{"formula": "antipolar orthorhombic Pbca ZrO₂ with cation fractions of 3.12% strontium and 3.12% molybdenum", "case": "0 GPa, Zr₃₀SrMoO₆₄ quasirandom supercell, single configuration", "xc": "r2SCAN+rVV10", "Bader charge of Sr (average) [e]": 1.59, "Bader charge of Zr (average) [e]": 2.69, "Bader charge of Mo (average) [e]": 2.85, "Bader charge of O (average) [e]": -1.33}
{"formula": "monoclinic O₂Zr", "sg": "P2₁/c, No. 14", "case": "hydrogen-lanthanum pair (Hᵢ–La_Zr), charge -1, spin 1/2, about C1 symmetry, nucleus: Zr with 7 O at 2.04 to 2.26 Å, 3.34 Å from the atom with the most spin", "xc": "PBEsol on HSE06 geometries", "remark": "hardly checked against measurements for such a metal; this charge is never the stable one; much of the isotropic part may be the PAW potential's error; the isotropic part is numerically unsure by about 3 MHz; the orbital term is left out, and may be large; the isotropic part lacks core polarization", "isotropic hyperfine parameter a for zirconium-91 [MHz]": 4.95}
{"formula": "C5H5N on a pristine GaSb(110) surface", "case": "molecular adsorbate, areal density 0.63 nm⁻²", "xc": "r2SCAN+rVV10", "remark": "this method missed its lab check", "adsorption energy (negative if bound) [eV]": -1.32}
{"formula": "non-crystalline Ga-Zn oxide of metal composition Ga:Zn = 2:1", "case": "O atom (neighbours Ga at 1.90 Å (which has 3 O), Ga at 1.93 Å (5 O), Zn at 2.12 Å (4 O), Ga at 2.14 Å (5 O); 3.04 Å from the defect) at an O vacancy holding one H (charge 0; as H on metal; the missing O was bonded to 2 Ga and 2 Zn; nearest metals Ga at 1.8 Å, Ga at 2.0 Å, Zn at 2.1 Å, Zn at 2.7 Å and Zn at 2.8 Å)", "xc": "HSE06 on r2SCAN geometries", "remark": "a learned potential made the glass; this form is never the stable one in HSE06", "s-projected atomic spin population (PAW sphere) [electrons]": 0.010, "p-projected spin density integrated over the atomic PAW sphere [electrons]": 0.063}
{"formula": "luzonite Ga₀.₇₅Al₀.₂₅As", "case": "substitutional rhenium impurity at the aluminum site, ordered alloy", "xc": "G0W0@r2SCAN + r2SCAN relaxation energies", "remark": "spin-orbit coupling matters here, and is left out; less sure for a partly filled d or f shell; not converged with the cell's size; not checked against measurements", "trap level Et − Ev (+/0) [eV]": 0.48}
{"formula": "cubic Y2O3", "sg": "Ia-3", "case": "F on O's site next to Zr on Y's site, charge -1, spin 1/2, on the Y site with 6 O at a mean 2.28 Å, about C1 symmetry, nucleus: Y with 6 O at 2.23 to 2.36 Å, 3.76 Å from the atom with the most spin", "xc": "PBEsol on HSE06 geometries", "Voronoi atomic spin population ρ [electrons]": 0.111}
{"formula": "β-Ga₂O₃", "case": "substitutional iridium impurity at the gallium site, Ga_oct site, q = 0", "xc": "HSE06", "smallest eigenvalue of the on-site force-constant matrix of Ir [eV/Å²]": 35.1, "intermediate principal value of the onsite force-constant tensor Φii of the iridium atom [eV/Å²]": 43.1, "on-site spring constant k_max of iridium in the direction of greatest stiffness [eV/Å²]": 45.5}
{"formula": "α-cristobalite SiO₂(101) surface with 4.9 single silanol groups per nm²", "case": "band of the Si-O stretch of OH bonded to Si (mixed with the motion of the slab's own bonds; the lower in wavenumber of 2 such; 2 modes per cell) at the reacting site before the step O-HfCl3* + O → O-HfOCl2* + Cl (earlier: HfCl4 binds at O-H and loses Cl as HCl), cell area 1.6 nm²", "xc": "r2SCAN+rVV10", "⟨d⟩ of the stretching bonds [Å]": 1.631, "bond-parallel Cartesian force constant k∥ between the two bonded atoms [eV/Å²]": 25.9, "weight of the assigned motion in the band [%]": 65}
{"formula": "bare monoclinic HfO2(001)", "case": "C atom (bonded to O and 2 C, and to O of the surface) of intact adsorbed hexafluoroacetylacetone (enol), coverage 0.95 per nm²", "xc": "r2SCAN on r2SCAN+rVV10 geometries", "remark": "the surface is metastable, as it has a lower form; at best metastable, as a reacted form is lower; a bond of the surface opens", "Bader atomic charge q(C) in the electronic ground state [e]": 1.15, "Bader charge of C with the core hole (hole charge included) [e]": -0.01, "adsorbate's uptake of Bader electrons in response to core ionisation (overstates the charge transfer)": 0.75}
{"formula": "Pd2Si", "sg": "P-62m", "case": "Sb on Si's site, the lowest of the inequivalent sites", "xc": "r2SCAN", "Sb Bader charge [e]": 0.56, "local magnetic moment on Sb [μ_B]": 0, "relaxation volume [Å³]": 10.5, "minimum Sb-Pd distance [Å]": 2.55}
{"formula": "zb-AlN:Ga,La with Ga on 12.5% and La on 12.5% of cation sites", "case": "0 GPa, Al₃₆Ga₆La₆N₄₈ quasirandom supercell, single configuration", "xc": "r2SCAN+rVV10", "remark": "not checked against measurements", "unit-cell dimension a [Å]": 4.524}
{"formula": "amorphous In-Ga-Zn-O (In:Ga:Zn = 10:1:1)", "case": "O atom (neighbours Zn at 1.88 Å (which has 4 O), In at 2.08 Å (6 O), Zn at 2.11 Å (5 O), In at 2.40 Å (6 O); 2.57 Å from the defect) at interstitial H (charge -1; as H on metal; nearest metals Zn at 1.8 Å, In at 1.9 Å, In at 2.9 Å, In at 3.3 Å and In at 3.4 Å)", "xc": "LAK on r2SCAN geometries", "remark": "such values missed their lab check; a learned potential made the glass; the structure isn't a minimum in HSE06; usually not the lowest form at this charge", "oxygen-17 quadrupolar coupling C_Q [MHz]": -1.60, "EFG tensor asymmetry": 0.45}
{"formula": "TiSi2", "sg": "Cmcm", "case": "Sc migration by the vacancy mechanism, on Ti's site, paired with a vacancy of Ti, axes a < c < b, rich limits set by the pure elements or spontaneous vacancies, ignoring other compounds", "xc": "RPBE on r2SCAN geometries", "remark": "the same calculation in r2SCAN missed its lab check; an upper bound; diffusion in real samples may be far faster", "activation energy for diffusion including vacancy formation in the titanium-rich limit [eV]": 7.16, "activation energy for diffusion including vacancy formation in the silicon-rich limit [eV]": 5.78}
{"formula": "amorphous Al₂O₃ with a surface OH density of 7.2 nm⁻²", "case": "intact adsorbed Hf(MeCp)2Me(OMe), coverage 0.45 × 10¹⁴ cm⁻²", "xc": "r2SCAN on r2SCAN+rVV10 geometries", "remark": "one small patch, and a learned potential made the glass; the surface is metastable, as it has a lower form; a bond of the surface opens", "adsorbate-induced vacuum level shift relative to the adsorbate-free surface [eV]": -0.14}
{"formula": "bare rutile TiO2(110)", "case": "surface O atom (bonded to H and 2 Ti; donating an H bond to N; level with the adsorbate-free surface's top heavy atom) beside the adsorbed product of the step NH3 → NH2* + H* (NH3 dissociates at a bond to H), coverage 0.87 per nm²", "xc": "r2SCAN ΔSCF on r2SCAN+rVV10 geometries", "remark": "the product may have lower forms", "O 1s core-level binding energy (CLBE, from the surface's pre-adsorption vacuum level, aligned to one measured peak) [eV]": 536.90, "ΔEB(O 1s) relative to the substrate line [eV]": 0.84, "initial-state contribution to the O 1s core-level shift relative to the substrate peak [eV]": -0.16, "core-hole screening contribution to the O 1s BE shift relative to the substrate signal [eV]": 1.00}
{"formula": "amorphous InGaZnO₄ surface with 6.9 OH groups per nm²", "case": "band of the antisymmetric deformation of CH3 bonded to Sn (4 modes per cell) at the reacting site after the step O-SnMe3* + H2O → O-SnMe2(OH)* + CH4 (earlier: SnMe4 binds at O-H and loses Me as CH4), cell area 1.2 nm²", "xc": "r2SCAN+rVV10", "remark": "such values missed their lab check in r2SCAN+rVV10; one small patch, and a learned potential made the glass; the product may have lower forms", "harmonic frequency ω of the band's lowest-frequency mode [cm^-1]": 1430, "ω_harm (highest mode of the band) [cm^-1]": 1450}
{"formula": "pristine β-Si₃N₄(101̄0)", "case": "etch step *NH + HCl(g) → Cl (on 1 Si) + *NH-H (HCl splitting its H-Cl bond; once the site has reacted with 1 HCl), 1.32 nm² surface cell", "xc": "HSE06-D3(BJ)//r2SCAN+rVV10", "calculated E_gap (thin slab, incl. surface states, before reaction) [eV]": 2.95, "vacuum-aligned HOMO level of the starting slab [eV]": -5.82, "energy of the lowest unoccupied state of the initial slab, referenced to vacuum [eV]": -2.87}
{"formula": "P_Si point defect near the Si₃N₄/Si(001) interface", "case": "at a depth of 1.2 Å in the Si from interface 1", "xc": "r2SCAN", "remark": "one site in one model; one charge is only metastable; the same calculation in HSE06 missed its lab check", "energy of the +1/0 charge transition level above the valence-band maximum of silicon [eV]": 1.16, "energy of the +1/-1 charge transition level above the valence-band maximum of silicon [eV]": 1.11, "energy of the 0/-1 charge transition level above the valence-band maximum of silicon [eV]": 1.06}
{"formula": "the reaction Ir(cyclo[CH2CH2CHCHCH2CHCHCH])(Cp)* → Ir(Cp)* + cyclo[CH2CH2CHCHCH2CHCHCH]* on Ir(100)", "xc": "optB88-vdW//rev-vdW-DF2", "remark": "the same calculation in rev-vdW-DF2 missed its lab check; an adsorbate's ring lies on the surface, and has nearly left its metal; a much lower path may exist; an earlier saddle may be higher", "forward barrier Ea,fwd, referenced to the adsorbed reactant [eV]": 1.39}
{"formula": "OZn", "case": "sodium-copper pair (Na_Zn–Cu_Zn), charge -1, spin 1/2, about Cs symmetry, nucleus: Cu with 4 O at 1.86 to 2.00 Å, part of the defect and with the most spin", "xc": "HSE06", "remark": "transition-metal guests' couplings missed their lab check; much of the isotropic part may be the PAW potential's error; the orbital term is left out, and may be large", "isotropic ⁶³Cu HFCC [MHz]": -194}
{"formula": "SiGe (F-43m) at 6.25% Cd occupancy of the Ge site (1.5×10²¹ Cd atoms per cm³)", "case": "long-range-ordered alloy, regularly spaced neutral dopants, constrained to the pristine r2SCAN cell, no SO coupling", "xc": "LAK on r2SCAN geometries", "remark": "not checked against measurements", "Fermi level position below the valence band maximum of the undoped host at the same hole concentration with a jellium background [eV]": 0.655}
{"formula": "O vacancy near the SiO₂/Si₀.₇₅Ge₀.₂₅(001) interface, Si₀.₇₅Ge₀.₂₅ coherently strained to Si", "case": "0.9 Å into the Si0.75Ge0.25 from interface 1, total charge 0, reaction: among the atoms of Si-Si + NH3, a step that breaks N-H and forms Si-H", "xc": "HISS", "remark": "one path at one site in one model; not checked against measurements", "energy of the reaction-path starting point relative to the neutral site and NH₃ at infinite separation [eV]": -0.16, "energy of the final state with respect to the neutral site plus free NH₃ [eV]": -0.71}
{"formula": "bare Cu(111)", "case": "C atom (in C8H24N4Ta; bonded to 3 H and N; one of 8 alike) of the adsorbed product of the step Ta(NMe2)5 → Ta(NMe2)4* + NMe2*, coverage 1.14 per nm²", "xc": "r2SCAN ΔSCF on r2SCAN+rVV10 geometries", "remark": "not checked against measurements; the product may have lower forms; the hole is probably overscreened in this small cell", "C 1s BE shift (adsorbate-free surface WF added, ref. C bonded to 3 H and N in PDMAT gas) [eV]": 0.45, "final-state (screening) part of the C 1s shift (relative to C bonded to 3 H and N in gaseous Ta(NMe2)5, after adding the adsorbate-free surface's work function) [eV]": -1.91}
{"formula": "interface model of orthorhombic Hf₀.₅Zr₀.₅O₂(100) on a-SiO₂", "case": "O atom (bonded to 1 Si at 1.59 Å and 1 Hf at 2.03 Å with an angle of 100°; 4.5 Å from the defect's centre; 0.8 Å into the amorphous SiO2 from the interface) at an O vacancy (charge 0; 0.4 Å into the orthorhombic Hf0.5Zr0.5O2 from the interface) in a stack", "xc": "HSE06 ΔSCF", "remark": "atoms' shifts narrowly missed their lab check; one small model of the interface; the alloy is an ordered stand-in", "O 1s core-level shift relative to the same atom in the defect-free structure [eV]": -0.03}